First-principles data

compound, space group, case, functional, remark, result
LiAlO₂ (lithium aluminate), P4₁2₁2, "N on the O site (N_O), 12.5% N", B3LYP, doubtful, theoretical max. energy gap near EF 3.006 eV
PtNi₂ (001) surface, Immm, 7.7 Å film, MEAM (force field), -, surface formation energy 1.70 J m-2